## Cu2BeGeSe4 (#82)
r²SCAN+rVV10 results
cell volume per atom: 20.0 Å^3/atom

## MgC20N2F28(111) (#2)
r²SCAN+rVV10 results
surface energy: 0.11 J/m2

## AlTi4N3 (P63/mmc), (10-10) surface
the study of adsorption in HSE06 (starting from r²SCAN's structures) results
HSE06 adsorption energy of H: -0.82 eV
HSE06 adsorption energy of N: -1.91 eV
E_ads(H) − E_ads(N) (HSE06): 1.09 eV

## LiHfSe2 (#164)
r²SCAN results
compression modulus: 58 GPa

## ZrCuSn2 (P4/nmm), (112) surface, slab: large
RPBE results
DFT-RPBE adsorption energy E_ads of H: -0.334 eV

## CaCoO3 (#12)
r²SCAN results
largest atomic magnetic moment: 0.79 Bohr magnetons
μ_0M_s: 0.22 T
energetic preference for ferromagnetism over the lowest-lying alternative ordering: 4 meV per magnetic atom

## HfGaGe (Cmcm), (010) surface
r²SCAN results
O adsorption energy (r2SCAN): -0.373 eV

## SrCdGa3 (#119)
r²SCAN results
net magnetization: 0.00 μB/atom

## Cu2Ga2TeSe3 (C2), neutral Se vacancy, Se-rich
r²SCAN+rVV10 results
E_form: 2.73 eV

## Cu2MgSiSe3S (#31)
HSE results
calculated minimum direct band gap: 2.42 eV
calculated Eg (with SOC): 2.40 eV

## Y2Cu5Al5 (#47)
r²SCAN results
cell volume per atom: 16.0 Å^3/atom

## SrZrGe2O7 (#14)
r²SCAN results
calculated bandgap energy: 4.60 eV

## Hg2BeTe3 (#36), Bi_Te center
r²SCAN+rVV10, against HSE06's band edges results
acceptor CTL w.r.t. VBM: 0.08 eV
depth ΔE of the deepest defect level from the closer of Ec and Ev: 0.08 eV

## Sr2PtZn3(111) (#69)
r²SCAN results
remark: on (111), C next to Sr and Zn, H to Pt
r2SCAN energy of CH4 fragments coadsorbed on neighboring sites: 0.05 eV

## Ti2NbO6 (#136)
r²SCAN results
calculated bandgap energy: 0.00 eV

## TbFe6Sn6(010) (#63)
RPBE results
*COOH adsorption energy ΔE from RPBE: -1.63 eV
*HCOO adsorption energy ΔE from RPBE: -2.53 eV
RPBE adsorption energy difference (COOH minus HCOO): 0.895 eV

## NaNbN2 (#166)
r²SCAN results
mass per unit volume: 5.02 g/cm^3
energy above the convex hull of competing phases: 12 meV atom⁻¹
cohesion energy: 5.26 eV/atom

## ScGe2 (Cmcm), compare: mixture
PBEsol against the same mixture relaxed again results
PBEsol decomposition energy ΔE_decomp (compound minus competing-phase mixture): -51 meV atom⁻¹

## Ba2Sc2O5 (#46)
G0W0 from r²SCAN, before the exciton results
calculated fundamental gap from G0W0 without electron–hole interaction: 4.64 eV

## gallium-I
r²SCAN+rVV10 results
mass per unit volume: 6.12 g/cm^3
cohesion energy: 3.03 eV/atom
Fermi-level density of states: 0.154 per eV per atom
measured: density 5.91 g/cm³ (alpha (A11)), cohesive energy 277 kJ/mol (atomisation enthalpy)

## La3Ir4Ge4 (#71)
r²SCAN+rVV10 results
shear modulus of elasticity: 54 GPa
Young's modulus (Y): 144 GPa

## Sr2MgTeO6 (C2/m)
HSE results
calculated bandgap energy: 4.66 eV

## Ho2NiSi3 (Fmmm), (111) surface, no spin
r²SCAN results
surface energy: 1.33 J/m2

## TiTa3 (#65)
r²SCAN results
remark: the magnetic order is undecided
net magnetization: 0.00 μB/atom